- a-SiO2 with an OH site density of 4.1 sites/nm², reaction O-[C3H9Si]* + Hf(NEtMe)4 → O-Hf(NEtMe)3* + [C3H9Si]NEtMe (Hf(NEtMe)4 = tetrakis(ethylmethylamido)hafnium) at a full inhibitor layer of (dimethylamino)trimethylsilane (bound by SiMe3(NMe2) + H* → SiC3H9* + C2H7N; 2.8 per nm²), less one molecule per cell,, 1.45 nm² supercell: ωB97M-V//r²SCAN+rVV10 (remark: not checked against measurements; one patch of a glass that a learned potential made; the slab has a lower form) transition-state energy (relative to the separated reactants) 1.09 eV, activation barrier (from the adsorbed state) 2.03 eV, reaction energy (from the separated reactants to the adsorbed products) -0.49 eV